First-principles data

RPA+ on HSE06's orbitals predicts that N hopping between interstitial positions in ZnO (q = +1, unpaired electrons: 2) (remark: this method missed its lab check) has an activation energy for 3D migration of 2.80 eV. r²SCAN predicts that the (10-11) TiTaC2 surface in R-3m, No. 166 (top layer a half-occupied layer of Ti, then C) has a mean tensile surface stress (τ_11 + τ_22)/2 of 0.3 N/m. r²SCAN gives ordered Cd0.5Zn0.5S in P-4m2, No. 115 a calculated E_g (direct) of 1.93 eV. r2SCAN with HSE06 band edges predicts that N on O's site in BaAg2O2 in I41/amd (in equilibrium with the phases into which the crystal would decompose) has an E_form at the VBM (q = +1) of 3.81 eV, an E_form at the VBM (q = 0) of 4.54 eV and an E_form at the VBM (q = -1) of 6.08 eV. r²SCAN gives the (131) Ti6C3N2 surface in C2/m, No. 12 (top layer Ti6C3N2, then Ti6C3N2) an outward shift δz of outer C atoms with respect to mid-slab of 0.04 Å and an outward shift δz of outer N atoms with respect to mid-slab of 0.05 Å. HSE06 predicts that the C-Nb pair (CO–NbZr) in monoclinic ZrO2 has a metastable (+/0) CTL above the VBM of 2.93 eV, a metastable (+/0) CTL below the CBM of 2.27 eV, a metastable (0/−) CTL above the VBM of 2.44 eV and a metastable (0/−) CTL below the CBM of 2.77 eV. HSE06 predicts that the (010) RuP2O7 surface in P-1, No. 2 (top layer O, then O, from the bulk band edges) has an E_vac − E_CBM of 7.73 eV. r²SCAN gives the (011) Nb4Mo3Ru surface in Pmmm, No. 47 (top layer NbRu, then NbMo and, on the other side, top layer NbMo, then NbMo and NbMo) an avg. surface energy γ_s of 3.07 J/m² and a mean direction-averaged surface stress (tensile positive) of 2.3 N/m.